GGA-PBEsol predicts that wurtzite Al0.75Sc0.25N with Mg on 4.17% of the cation sites and Si on 4.17% of the cation sites (stress-free, one quasi-random Al32Sc12Si2Mg2N48 cell) has a longitudinal sound speed along c at open circuit of 8.96 km/s.
GGA-PBEsol predicts that gallium-doped wurtzite AlN (83.3% of cation sites) (stress-free, one quasi-random Ga40Al8N48 cell) has a longitudinal sound speed along c at open circuit of 8.29 km/s.
GGA-PBEsol gives AlN (wurtzite), Be content 4.17% and Ge content 4.17% of cation sites (stress-free, one quasi-random Al44Be2Ge2N48 cell) a longitudinal sound speed along c at open circuit of 10.63 km/s.
r²SCAN predicts that wurtzite ZnO with Li on 8.33% of the cation sites and B on 8.33% of the cation sites (stress-free, one quasi-random Zn40Li4B4O48 cell) (remark: not checked against measurements) has a longitudinal sound speed along c at open circuit of 6.34 km/s.